Computed values

- (Mg, Si)-codoped w-GaN with Mg on 16.7% and Si on 16.7% of cation sites, (0001) epitaxial film, 0% biaxial strain, alloy modeled by one Ga32Mg8Si8N48 SQS: r²SCAN+rVV10 (remark: not checked against measurements) lattice constant a 3.165 Å, lattice constant c 5.125 Å
- otherwise H-covered Si(001)-2×1, band of the Ge-H stretch of GeH bonded to Ge and two Si (one mode per cell) at the reacting site after the step SbH3(g) → SbH2* + H* (at the two atoms of one dimer (bare Ge and bare Ge)), 2.4 nm² cell: PBEsol (remark: the product may have lower forms) mean length of the stretching bonds 1.548 Å
- Hf-O bond breaking by NH3(aq) in HfO2 modeled as a Hf(OH)3-OHf(OH)3 cluster, 3 extra explicit H2O, [etchant] = 1 M, incoming ligand coordinates to the metal first: r²SCAN-D4/SMD//B3LYP-D4 (remark: this method missed its lab check; the metal has fewer neighbors than in many solids, so may react far more easily than its film; the metal may hold too few waters; ωB97M-V's barriers on metals are below measured ones; forms with a further bridge, which can be much lower, were left out) Gibbs energy barrier at 25 °C (largest rise from the reactants or any minimum reached first) 62.1 kJ/mol, log10 of the Eyring rate per bond in s⁻¹ (25 °C, 1 mol/L of etchant) 1.9
- amorphous Ga-Zn-O with Ga:Zn = 1:1, O atom (bonded to 1 Ga and 2 Zn at 1.86 to 1.93 Å), defect-free, melt-quenched sample 2: r²SCAN with semicore states (remark: such values missed their lab check; a learned potential made the glass) quadrupole coupling C_Q of ¹⁷O 4.69 MHz
- gas-phase dissociative ionization e⁻ + Al(Me-amd) → Al⁺ + Me-amd + 2 e⁻, Me-amd: N,N'-dimethylacetamidinato: B2GP-PLYP-D3(BJ)//ωB97X-D3(BJ) (remark: not checked against measurements) thermochemical threshold energy at 0 K 10.33 eV
- hydroxylated monoclinic HfO2(-111) surface (2.3 terminal OH/nm², 2.3 bridging OH/nm²), C atom (in C6H16HfN2; bonded to 3 H and N; C-N 1.47 Å) of the adsorbed product of the step O-H* + O-Hf(NEtMe)3* → (O)2Hf(NEtMe)2* + HNEtMe (earlier: Hf(NEtMe)4 binds at O-H and loses NEtMe as HNEtMe), adsorbate coverage of 0.76 per nm²: r²SCAN on r²SCAN+rVV10 geometries (remark: the product may have lower forms) Bader charge of C (ground state) 0.33 e, Bader charge of C (with the core hole, counting its charge) -0.78 e, adsorbate's gain of Bader electrons with the core hole (which overstates the charge transfer) 0.15
- Ni at the Σ5 (310)[001] symmetric tilt grain boundary of Rh (fcc), on Rh sites, solute coverage 4.38 atoms/nm²: LDA + Landauer transport (remark: the same calculation in r2SCAN missed its lab check on pure metals' clean boundaries; the functionals differ widely on the added resistance; what a magnetic solute adds depends strongly on the functional; the functionals differ on the solute's moment; may not be converged; its magnetic state is unsure) specific resistance of one spin channel alone (spin up) 1.00 fΩ m², specific resistance of one spin channel alone (spin down) 1.00 fΩ m²
- the Σ13 (510)[001] symmetric tilt grain boundary in fluorite NiSi2: r2SCAN (remark: a lower structure may exist) radius of the largest interstitial hole, to the nearest nucleus 2.58 Å
- H at an interstitial site in amorphous In-Zn oxide (In:Zn = 1:2 at. ratio): DD-PBE0 (remark: a learned potential made the glass; not checked against measurements) standard deviation over samples of the transition level (+1/-1, between each charge's most stable site, counting only the hydride at -1) 0.09 eV
- a-SiO2 slab with 4.1 surface OH per nm², reaction O-H* + HfCp(NMe2)3 → O-Hf(C5H5)(NMe2)2* + HNMe2 (HfCp(NMe2)3 = (cyclopentadienyl)tris(dimethylamido)hafnium) at a full inhibitor layer of 1,3-dimethylimidazol-2-ylidene (bound by IMe + H* → C5H9N2*; 0.7 per nm²), surface cell area 1.45 nm²: r²SCAN+rVV10 (remark: an unconfirmed saddle; one patch of a glass that a learned potential made; the slab has a lower form) Bader charge of the reacting O atom at the transition state -1.55 e, Bader charge of the reacting H atom at the transition state 0.61 e, Bader charge of the reacting Hf atom at the transition state 2.36 e, Bader charge of the reacting N atom at the transition state -1.25 e
- gas-phase reaction ReCp(vtms)(CO)2 → ReCp(CO)2 + SiMe3(vinyl), vtms: vinyltrimethylsilane: a collision-limit estimate on ωB97M-V//PBE0-D3(BJ) (remark: not checked against measurements) log10 of an upper bound on the high-pressure rate constant in s⁻¹ (200 °C) -4.6, log10 of an upper bound on the high-pressure rate constant in s⁻¹ (300 °C) -0.2, log10 of an upper bound on the high-pressure rate constant in s⁻¹ (400 °C) 2.8
- C6H6 adlayer on Si-terminated TiSi2 (C54) (111), supercell area of 1.82 nm²: rev-vdW-DF2 (remark: not checked against measurements; at best metastable in rev-vdW-DF2; a forced packing, past saturation; lies above a mixture of thinner and denser layers in rev-vdW-DF2) mean adsorption energy per adsorbate (negative if bound) (3.9 per nm²) 0.82 eV
- Si–O bond cleavage by H3PO4 in the low-k organosilicate cluster model Si(CH3)3-OSiH3 in aqueous solution, 3 additional explicit water molecules, 1 M etchant, direct pathway without adduct formation: LC-ωPBE-D3(BJ)/SMD//B3LYP-D4 (remark: this method missed its lab check) Gibbs energy barrier at 25 °C (largest rise from the reactants or any minimum reached first) 104.4 kJ/mol, log10 of the Eyring rate per bond in s⁻¹ (25 °C, 1 mol/L of etchant) -5.5
- Al2Zn2Ca (I4/mmm): r2SCAN (remark: not checked against measurements) Fermi surface area summed over both spins 26.0 Å⁻², mean Fermi velocity 9.71 ×10⁵ m/s, density of states at the Fermi level 0.335 states/(eV atom)
- amorphous oxide with a metal composition of In:Ga:Zn = 3:2:1, O atom (neighbours Ga at 1.81 Å (which has 4 O), Zn at 1.98 Å (5 O), In at 2.09 Å (5 O); 2.96 Å from the defect) at an O vacancy (charge +2; the missing O was bonded to 3 In and 1 Ga; nearest metals Ga at 2.1 Å, In at 2.3 Å, In at 2.4 Å, In at 2.8 Å and Zn at 2.9 Å): r²SCAN ΔSCF (remark: not checked against measurements; a learned potential made the glass; includes a lasting rearrangement of the glass; without the cell's charged background, about 0.2 eV higher per unit of positive charge) core-level O 1s binding-energy shift (relative to its element's mean in the defect-free film) -0.46 eV
- surface reaction CH2C(C)CH_ads → CH2CC_ads + CH_ads over Ru(0001): RPBE//rev-vdW-DF2 activation barrier from the adsorbed reactant 0.66 eV